Crystal  Symmetry  System  Theory  Remark  Result
Si2N2O  -  recoiling O atom, sinoite structure, axes c < b < a, bonded to 2 Si, 200-atom cell at 0 K, kicked about 3° off [100], 18° from pointing at a bonded neighbour, on a line that passes 0.5 Å from the Si atom 1.6 Å ahead, one trajectory after a recoil of 35.7 eV  RPBE on r2SCAN geometries  not checked against measurements  stored defect energy after relaxation 7.76 eV
gallium phosphide  F4̄3m  gallium recoil atom, bonded to 4 P, 144-atom cell at 0 K, kicked about 3° off [110], 38° from pointing at a bonded neighbour, on a line that passes 0.2 Å from the Ga atom 3.9 Å ahead, one trajectory after a recoil of 14.3 eV  r2SCAN  not checked against measurements  stored defect energy after relaxation 6.43 eV
InGaAs2  -  recoiling Ga atom, CuAu-ordered zinc blende structure, bonded to 4 As, 144-atom cell at 0 K, kicked along [-0.61 -1 0.69], 12° from pointing at a bonded neighbour, on a line that passes 0.5 Å from the As atom 2.4 Å ahead  r2SCAN molecular dynamics  not checked against measurements  stored energy of the relaxed damage for a recoil energy of 15.7 eV 5.38 eV; stored energy of the relaxed damage for a recoil energy of 17.2 eV 5.93 eV
gallium nitride  P6₃mc  gallium recoil atom, wurtzite structure, bonded to 4 N, 192-atom cell at 0 K, kicked along [-0.52 1 -0.48 0.13], 41° from pointing at a bonded neighbour, on a line that passes 0.5 Å from the Ga atom 3.2 Å ahead, one trajectory after a recoil of 46.9 eV  HSE06 on r2SCAN geometries  not checked against measurements  stored defect energy after relaxation 15.81 eV